DFT results

[HSE06, as a correction to r2SCAN+rVV10] Ra3Lu4O9 (space group R-3, #148), (01-12)-oriented surface: ionization potential from the HSE06 hybrid functional = 4.89 eV, EA (HSE06) = 0.27 eV
[HSE06, as a correction to r2SCAN+rVV10] CdSnSbAs (space group Cc, #9), (010)-oriented surface: ionization potential from the HSE06 hybrid functional = 4.90 eV, depth of the HSE06 conduction band edge below the vacuum level at the most stable surface = 4.53 eV
[HSE06, as a correction to r2SCAN+rVV10] tetragonal BiOI (space group P4/nmm, #129), (001)-oriented surface: ionization potential from the HSE06 hybrid functional = 6.85 eV, EA (HSE06) = 4.42 eV
[HSE06, as a correction to r2SCAN+rVV10] AgCdGaTe3 (space group I-42d, #122), (110)-oriented surface: ionization potential from the HSE06 hybrid functional = 5.49 eV, depth of the HSE06 conduction band edge below the vacuum level at the most stable surface = 4.28 eV